Relaxed structures from a DFT study of Ir on Hf's site in HfO2 (P21/c)

They can include metastable forms, forms that only their symmetry keeps from distorting, and reference structures, such as a clean host or a free molecule. Many lattices were held, and may come from another functional. Learned potentials proposed many of the starting structures, and made any amorphous part.

A supercell with the defect (47 Hf, 1 Ir and 96 O atoms, charge +2, net moment 1 μB), relaxed in HSE06:
144
Lattice="-4.2489 10.3633 -5.2169 4.2489 10.3633 5.2169 11.0918 -5.1816 -5.2374" pbc="T T T"
Hf 7.742 5.403 -8.928
O 6.157 6.513 -7.953
O 6.646 3.864 -7.695
O 6.637 9.031 -7.728
O 8.49 11.254 -7.061
O 8.487 0.88 -7.048
O 3.365 6.047 -7.035
O 8.484 6.074 -7.049
Hf 5.097 5.019 -6.777
Hf 5.074 10.145 -6.76
Hf 7.325 2.37 -6.321
Hf 2.186 7.564 -6.311
Hf 7.321 7.577 -6.318
O 9.013 -1.71 -6.03
O 8.994 3.494 -6.022
O 3.903 8.638 -6.022
O -1.216 8.655 -6.011
O 9.02 8.669 -6.021
O 3.937 3.479 -5.886
O 10.853 1.261 -5.362
O 10.86 6.445 -5.351
O 0.631 11.609 -5.354
O 10.852 -3.92 -5.345
O 5.667 1.357 -5.285
O 0.625 6.431 -5.331
O 5.772 6.422 -5.344
O 5.729 11.621 -5.347
O 10.845 11.62 -5.34
O 6.154 3.878 -5.062
O 1.105 9.09 -5.105
O 6.207 9.107 -5.115
O 8.051 1.705 -4.452
O 2.961 6.839 -4.444
O 8.059 6.916 -4.427
O -2.168 12.079 -4.427
O 2.934 12.071 -4.434
O 8.046 12.068 -4.438
Hf 9.754 -2.368 -4.155
Ir 4.657 2.83 -4.179
Hf 9.769 2.806 -4.153
Hf 4.645 13.166 -4.151
Hf -0.474 7.997 -4.131
Hf 4.649 7.982 -4.144
Hf 9.781 8.002 -4.149
Hf -0.463 13.169 -4.146
Hf 9.756 13.166 -4.141
Hf 6.867 0.233 -3.709
Hf 11.986 0.216 -3.714
Hf 1.711 5.406 -3.728
Hf 6.907 5.432 -3.704
Hf 11.985 5.396 -3.715
Hf 1.76 10.567 -3.693
Hf 6.865 10.581 -3.708
Hf 11.987 10.577 -3.713
Hf 6.866 15.765 -3.707
O 8.57 -0.871 -3.421
O 3.539 4.199 -3.438
O 8.58 4.303 -3.421
O -1.643 9.491 -3.4
O 3.472 9.468 -3.406
O 8.579 9.496 -3.401
O 8.551 14.624 -3.358
O 3.484 14.677 -3.42
O 5.238 1.41 -2.787
O 10.411 1.33 -2.741
O 0.206 6.51 -2.739
O 5.302 6.486 -2.734
O 10.414 6.514 -2.741
O 0.204 11.698 -2.732
O 5.301 11.698 -2.724
O 10.421 11.699 -2.712
O 5.316 16.89 -2.731
O 5.716 3.763 -2.643
O 5.771 -1.304 -2.508
O 10.892 3.846 -2.513
O 0.685 3.853 -2.506
O 0.667 9.026 -2.495
O 5.782 9.019 -2.501
O 10.893 9.034 -2.518
O 0.68 14.213 -2.519
O 5.794 14.204 -2.492
O 2.523 6.022 -1.862
O 2.497 0.878 -1.82
O 7.564 0.854 -1.825
O 7.586 6.026 -1.816
O 12.729 6.069 -1.838
O 2.521 11.235 -1.816
O 7.616 11.278 -1.808
O 2.503 16.421 -1.814
Hf 4.193 -0.226 -1.525
Hf -0.896 4.961 -1.52
Hf 4.22 4.982 -1.505
Hf 9.337 4.963 -1.538
Hf 4.222 10.137 -1.531
Hf -0.893 10.157 -1.523
Hf 9.309 10.159 -1.547
Hf -0.891 15.335 -1.533
Hf 4.208 15.331 -1.537
Hf 1.321 2.381 -1.083
Hf 6.443 2.36 -1.077
Hf 11.554 2.372 -1.101
Hf 1.334 7.549 -1.094
Hf 6.437 7.56 -1.082
Hf 11.552 7.56 -1.109
Hf 1.335 12.737 -1.094
Hf 6.415 12.751 -1.105
Hf 1.318 17.919 -1.076
O 3.043 3.475 -0.816
O 8.138 3.461 -0.821
O 13.251 3.487 -0.788
O 3.045 8.636 -0.807
O 8.146 8.651 -0.813
O 3.065 13.813 -0.808
O 4.871 6.432 -0.115
O 9.982 6.456 -0.133
O 4.985 11.622 -0.091
O 0.235 3.926 0.111
O 5.373 3.931 0.058
O 10.448 3.933 0.101
O 0.238 9.099 0.107
O 5.344 9.101 0.116
O 10.451 9.165 0.083
O 0.255 14.289 0.105
O 5.37 14.28 0.11
O 0.229 19.468 0.127
O 2.081 6.877 0.769
O 7.187 6.905 0.792
O 12.296 6.889 0.78
O 2.09 12.063 0.784
O 7.345 12.11 0.831
O 2.07 17.259 0.795
Hf 3.775 7.988 1.083
Hf 8.901 7.995 1.064
Hf 3.778 13.169 1.089
Hf 6.015 5.403 1.522
Hf 6.006 10.545 1.557
O 2.609 4.299 1.807
O 2.602 9.475 1.823
O 7.711 9.479 1.808
O 2.615 14.669 1.809
O 4.447 6.529 2.497
O 4.442 11.702 2.493
O 4.933 9.053 2.72
Hf 3.342 10.155 3.701
